First-principles data

With HSE06, we obtain for tetragonal Pd5SiP (space group P4/mmm) (at the lattice parameters of Ni5SiP) a N(E) within ~0.2 eV of EF of 0.251 states/eV per atom. Calculations on hexagonal BaAl5 (space group P6/mmm) (at the lattice parameters of BaGa5) with LDA (VWN) yield a N(E) within ~0.2 eV of EF of 0.450 states/eV per atom. Calculations on tetragonal VNiGa (space group I4mm) (at the lattice parameters of VRuGa) with r2SCAN+rVV10 yield a N(E) within ~0.2 eV of EF of 0.981 states/eV per atom, a mean Fermi speed of 2.754 10⁵ m/s, an orientationally averaged unscreened plasma frequency of 4.101 eV, a Drude plasma frequency for light polarized in the basal plane of 4.112 eV, a c-axis Drude plasma frequency of 4.077 eV and an orientation-averaged ρλ product of 9.199 10⁻¹⁶ Ω m². Calculations on α-tantalum hemicarbide (space group P-3m1) (shear strain of +2.4% between the [11-20] and [1-100] directions) with WC yield a N(E) within ~0.2 eV of EF of 0.246 states/eV per atom. Calculations on hexagonal ZrAgCu (space group P-6m2) with r2SCAN+rVV10 yield a N(E) within ~0.2 eV of EF of 0.639 states/eV per atom, a mean Fermi speed of 4.735 10⁵ m/s, an orientationally averaged unscreened plasma frequency of 4.999 eV, a Drude plasma frequency for light polarized in the basal plane of 4.632 eV, a c-axis Drude plasma frequency of 5.663 eV and an orientation-averaged ρλ product of 10.59 10⁻¹⁶ Ω m². Calculations on TiZr3 (space group Pm-3m) with WC yield a N(E) within ~0.2 eV of EF of 1.540 states/eV per atom and a mean Fermi speed of 4.003 10⁵ m/s. With rVV10+SOC, we obtain for trigonal VSnS3Se (space group P3m1) a N(E) within ~0.2 eV of EF of 0.345 states/eV per atom, a largest on-site spin moment of 1.187 μB and a largest single-atom μ_orb (magnitude) of 0.017 μB. With AM05, we obtain for WPt2Ni (space group I4/mmm) (on the lattice of WRu2Ni) a N(E) within ~0.2 eV of EF of 0.606 states/eV per atom, a mean Fermi speed of 3.740 10⁵ m/s and a largest on-site spin moment of 0.000 μB. With WC, we obtain for tetragonal Sc3RuAg2 (space group P4/mmm) (uniaxial strain ε = +1% along [001]) a N(E) within ~0.2 eV of EF of 0.723 states/eV per atom. With HSE06, we obtain for tetragonal ScPdAg (space group I4mm) a N(E) within ~0.2 eV of EF of 0.493 states/eV per atom and a mean Fermi speed of 5.264 10⁵ m/s. Calculations on tetragonal Mg3TiRh4 (space group P4/mmm) with LDA yield a N(E) within ~0.2 eV of EF of 0.374 states/eV per atom. With MS2, we obtain for tetragonal SrTi2Pt2 (space group I4/mmm) (at the lattice parameters of SrZr2Pt2) a N(E) within ~0.2 eV of EF of 0.772 states/eV per atom.